crystal, symmetry, case, theory, result
zinc blende HgSe, F4̄3m, "+2% biaxial strain in the (110) plane, other dimensions held", PBEsol+D3, lowest optical phonon frequency at Γ (imaginary shown as negative) 124.3 cm⁻¹
tetragonal CaPd₂Sn, P4/mmm, -, DFT-PBEsol, formation energy per atom -0.66 eV per atom